hexagonal Y₃AgAl₃Ge₂(101̄0) surface in P6̄2m, #189, 6.0 Å thick film by DFT (r2SCAN) -> density of states within about 0.2 eV of the Fermi level 0.246 states/eV per atom
tetragonal Zr₆AuAg(100) surface in I4/mmm, #139, 4.5 Å thick film by EAM (force field) -> surface energy 1.37 J/m²
hexagonal Sc₆PtTe₂ in P6̄2m, #189 by DFT-PBEsol -> elastic constant C33 120.0 GPa, elastic constant C44 56.61 GPa, Poisson's ratio (Hill average) 0.332, longitudinal speed of sound in a polycrystal 4.492 km/s, transverse speed of sound in a polycrystal 2.252 km/s, elastic Debye temperature 270.6 K
NbSnTe2SSe in Pm by r2SCAN+D3(BJ) -> mean distance from Te to its nearest neighbour 2.824 Å
tetragonal MoRh₄Pt₄(100) surface in I4/mmm, #139, 4.1 Å thick film by DFT-PBEsol -> density of states within about 0.2 eV of the Fermi level 1.917 states/eV per atom
tetragonal PuOF in P4/nmm, #129 by PBEsol+SOC (remark: doubtful) -> density of states within about 0.2 eV of the Fermi level 1.548 states/eV per atom
Ti4CrAlN2 in P-6m2, neutral Cr-on-Al antisite, 32-atom cell by DFT (r2SCAN) (remark: doubtful) -> net spin moment of the cell 13.45 μB
monoclinic In₄AsSb₃(010) surface in C2/m, #12, 4.2 Å thick film by DFT (LDA) -> work function 4.81 eV